Compound	Symmetry	System	Functional	Remark	Result
monoclinic HfO2	P21/c	Na on Hf's site, net spin 1 μB at charge 0 and 0 μB at charge -1, in a metastable form at charge -1	r²SCAN	this method missed its lab check	transition level ε(-/0) measured from the VBM 0.73 eV; transition level ε(-/0) measured down from the CBM 3.85 eV
gaseous Ta(SiH3)F4⁻	-	doublet, anion of: tetrafluoro(silyl)tantalum	ωB97X-D3(BJ)	-	E_ZPE 0.845 eV
gas-phase dissociative electron attachment e⁻ + ZrCpH3 → ZrH3 + Cp⁻	-	-	ωB97M-V//ωB97X-D3(BJ)	not checked against measurements	Eth (thermochemical, 0 K) 2.90 eV
zinc-blende gallium antimonide	F-43m	Sb-site H (H_Sb), q = -2, H relaxed off-site to a vacancy–interstitial-like geometry, no electron–phonon scattering, defect density 1e20 cm⁻³	PBEsol (partly with r²SCAN force constants) + T-matrix and Boltzmann transport	the same calculation in r2SCAN missed its lab check on dopants that give free carriers; the defect's scattering is probably a little low; from a small supercell, whose images affect the defect strongly; the host's gap nearly or wholly closes in this functional; rough, as an atom is too loosely held to be harmonic	200 K lattice thermal conductivity 7.56 W/m·K; 400 K lattice thermal conductivity 5.32 W/m·K; 600 K lattice thermal conductivity 4.18 W/m·K
c-boron nitride	-	C–C complex (C_B–C_B), Cs geometry, charge q = +1	r²SCAN	-	minimum C-N bond distance at the defect site 1.420 Å; mean bond length d_C–N over 3 bonds of the defect C whose shortest bond to N is the longer of the two 1.455 Å; total magnetic moment (spin contribution) 1 μB
B2 Ta3	P4/mbm	-	PBEsol + Boltzmann transport	the same calculation in r2SCAN missed its lab check	ρa(673 K), phonon-limited 26.5 μΩ-cm; c-axis phonon-limited resistivity at 673 K 15.8 μΩ-cm; phonon-limited electrical resistivity at 673 K, averaged over directions 21.6 μΩ-cm
clean Mo(100) surface after uptake of 5.1 F atoms/nm²	-	in-plane supercell area: 0.79 nm2	r²SCAN+rVV10	from a provisional projection; r2SCAN+rVV10's magnetism here may be an artefact	mean F-Mo ICOHP for added fluorine bonded to 2 Mo -2.70 eV; avg. F-Mo bond order from ICOBI, added F on 2 Mo 0.30
Al (aluminum)	Fm-3m	migration of the O interstitial	PBEsol + harmonic transition-state theory on rescaled r²SCAN geometries and vibrations	the same calculation in r2SCAN missed its lab check on diffusivities	log10 diffusivity (m²/s, T = 100 °C) -20.5; log10 diffusivity (m²/s, T = 400 °C) -14.0; log10 diffusivity (m²/s, T = 800 °C) -11.0; activation energy for diffusion from the Arrhenius slope at 400 °C 1.08 eV; log₁₀[D₀/(m² s⁻¹)] at 400 °C -5.9